Simulation summary

1. CuP$_3$Si$_2$ (space group P3m1), P-site As (next to 4 Si), substituted fraction x = 1/12: DFT (PBE) average DOS within approximately ±0.4 eV of the Fermi level 0.369 states/eV per atom
2. CHfN$_2$Ti$_2$ (space group P3m1), neutral vacant N site (next to 3 Hf and 3 Ti), biaxially strained by +2.4% in the (0001) plane, cell of 24 atoms: DFT (PBEsol) average DOS within approximately ±0.4 eV of the Fermi level 0.336 states/eV per atom
3. AlGaNP (11-20) surface (space group P3m1), d$_{slab}$ = 5.3 Å: rSCAN conduction band minimum below the vacuum level 4.44 eV
4. TiSnS2Se2 (space group C2/m), sheet, 2 layers: DFT (r2SCAN) average DOS within approximately ±0.2 eV of the Fermi level 0.190 states/eV per atom
5. B1 aluminium nitride, N-site C, substituted fraction x = 1/16: PBE+D4 (remark: doubtful) total spin moment per cell 0.269 Bohr magnetons, highest spin magnetic moment among all atomic sites 0.052 Bohr magnetons
6. GeBiSbTe4 (space group No. 160), 2D sheet, 1-layer slab: HSE06@PBE calculated band gap E$_g$ 1.23 eV [observed: bulk GeBiSbTe4 (trigonal, R-3m): band gap = 0.2 eV]
7. 4H-tin(IV) sulfide (space group P6$_3$mc), S-site P (site 1 of 2), substituted fraction x = 1/16: PBE+D3(BJ) total spin moment per cell 1 Bohr magnetons, highest spin magnetic moment among all atomic sites 0.222 Bohr magnetons
8. Fe$_2$MnNi$_6$Pt$_3$ (space group Pmm2): DFT (PBE) average DOS within approximately ±0.4 eV of the Fermi level 0.824 states/eV per atom, spin polarization near the Fermi level -32.18 %, highest spin magnetic moment among all atomic sites 3.430 Bohr magnetons
9. Ti3NbN4 (space group P4/mmm), (110) surface, 4.3 Å film: DFT (PBEsol) (remark: doubtful: it includes the strain energy of another functional's geometry) surface energy 1.63 J/m^2
10. Ge$_2$MgO$_6$Zn (space group R3): DFT (PBEsol) V/N 9.9 Å³/atom
11. lutetium trifluoride (10-10) surface (space group P-3m1), d$_{slab}$ = 13.4 Å: LAK ionization potential 9.52 eV
12. zincblende germanium carbide (space group F-43m): DFT (PBEsol) cell length a 4.564 Å, density 5.915 g cm⁻³, average nearest-neighbor distance 1.976 Å, average nearest-neighbor distance around Ge (CN = 4) 1.976 Å
13. AsIn$_3$P$_2$ (space group I4/mmm): DFT (r2SCAN) V/N 21.5 Å³/atom
14. CdInO$_4$Sc (11-20) surface (space group R3m), d$_{slab}$ = 8.5 Å: DFT (r2SCAN) conduction band minimum below the vacuum level 3.64 eV
15. NiSi2 (space group Fm-3m), neutral Ni vacancy, 24-atom cell: optB88-vdW average DOS within approximately ±0.4 eV of the Fermi level 0.278 states/eV per atom
16. N$_4$SiSnZn$_2$ (space group Pc), Zn-site Al (site 1 of 2), dopant: Al, 25%: DFT (r2SCAN) cell length a 5.250 Å, length of lattice vector b 5.533 Å, lattice parameter c 8.376 Å, doped-site bond distance d$_{avg}$, averaged over the 4 nearest neighbours 1.891 Å, volumetric strain based on volume per atom 0.463 %
17. CaSrTe$_2$ (110) surface (space group P4/mmm), d$_{slab}$ = 16.2 Å: DFT (PBEsol) surface energy 0.33 J/m^2
18. Ge$_2$SSe$_3$ (space group P1): DFT (PBEsol) CBM effective mass 1.20 m_0
19. Au$_2$Cu$_5$Pd (space group P4/mmm), Au-site Mg (next to 8 Cu and 4 Pd), substituted fraction x = 1/8: DFT (r2SCAN) average DOS within approximately ±0.4 eV of the Fermi level 0.272 states/eV per atom
20. C$_5$Ge (11-20) surface (space group P3m1), d$_{slab}$ = 8.3 Å: HSE03 calculated band gap E$_g$ 0.98 eV
21. InN (space group F-43m), (110) surface, 5.3 Å film: hybrid DFT (HSE06) conduction band minimum below the vacuum level 4.41 eV [observed: InN (P63mc): electron affinity = 5.7 eV]
22. Ba2OS (space group R-3m), neutral O interstitial, 28-atom cell: DFT (PBEsol) calculated largest energy gap near the Fermi level 2.060 eV, calculated gap between the highest occupied and lowest unoccupied levels 2.060 eV
23. SSe$_2$Zn$_3$ (11-20) surface (space group P3m1), d$_{slab}$ = 4.0 Å: HSE06@PBE conduction band minimum below the vacuum level 3.14 eV
24. HgSeTeZn (space group P3m1), neutral Hg self-interstitial, simulation box of 36 atoms: HSEsol highest spin magnetic moment among all atomic sites 0.000 Bohr magnetons
25. C$_2$La$_2$Li$_6$SSe (space group Cm): PET-MAD-S 1.6+D3(BJ) (machine-learned potential) V/N 14.9 Å³/atom
26. As$_4$Cd$_2$GeSi (space group I-4): SevenNet-0 (machine-learned potential) transverse wave speed c$_T$ in a polycrystalline solid 1.721 km/s, Debye temperature Θ$_D$ from the average sound velocity 195.8 K
27. Ga$_2$SSe, two-dimensional structure: DFT (PBEsol) average in-plane Young's modulus Y$_{2D}$ 77.08 N/m
28. C$_2$LiNa$_3$O$_6$ (space group Cm): MACE-MPA-0 (machine-learned potential) V/N 12.4 Å³/atom
29. RuCo3GeSi3 (space group R3), Fe substituting for Ru, 1 in 4: DFT (r2SCAN) average DOS within approximately ±0.4 eV of the Fermi level 0.385 states/eV per atom, spin polarization near the Fermi level -26.49 %, total spin moment per cell 8.699 Bohr magnetons, highest spin magnetic moment among all atomic sites 1.157 Bohr magnetons
30. Hf$_2$S$_6$Sn (space group C2/m): rSCAN CBM effective mass 0.60 m_0
31. Rb5H4Cl (space group I4/mmm), (001) surface, 6.2 Å film: PET-OMat-S (machine-learned potential) surface energy 0.10 J/m^2
32. hcp elemental silver (11-20) surface (space group P6$_3$/mmc), d$_{slab}$ = 7.2 Å: DFT (PBEsol) workfunction 4.39 eV [observed: Ag (Fm-3m): work function = 4.7 eV (photoelectric)]